Calculated properties

| Compound | System | Functional | Remark | Bond dissociation energy at 0 K [eV] |
|---|---|---|---|---|
| the gas-phase dissociation TiO → Ti + O | - | CCSD(T)//ωB97X-D3(BJ) | not checked against measurements; some of this molecule's thresholds have a large triples correction; a ground state's spin is unsure | 6.82 |
| vapor-phase TaF<sub>2</sub>(NH<sub>2</sub>) splitting into neutral TaF<sub>2</sub> and NH<sub>2</sub> fragments | - | r2SCAN-D4//ωB97X-D3(BJ) | not checked against measurements; a ground state's spin is unsure | 4.29 |
| gas-phase dissociation Hf(vinyl)4 → Hf(vinyl)3 + C2H3 | - | PBE0-D3(BJ)//ωB97X-D3(BJ) | not checked against measurements | 3.57 |
| vapor-phase Ru(CO)(NH<sub>3</sub>) splitting into neutral Ru(NH<sub>3</sub>) and CO fragments | - | PBE0-D3(BJ)//ωB97X-D3(BJ) | not checked against measurements; a ground state's spin is unsure | 2.93 |
| gas-phase dissociation Hf(NMe2)(OMe) → Hf(OMe) + NMe2 | - | r2SCAN-D4//ωB97X-D3(BJ) | not checked against measurements | 3.58 |
| gas-phase diatomic NH dissociating to N + H | - | r2SCAN-D4//ωB97X-D3(BJ) | not checked against measurements | 3.43 |
| gas-phase dissociation PhPO3H2 → C6H6O2P (SMILES O=[P](O)c1ccccc1) + OH | parent molecule: phenylphosphonic acid | r2SCAN-D4//ωB97X-D3(BJ) | not checked against measurements | 4.78 |
| the gas-phase dissociation SiF2(NH2)2 → SiF2(NH2) + NH2 | - | CCSD(T)//ωB97X-D3(BJ) | not checked against measurements | 5.06 |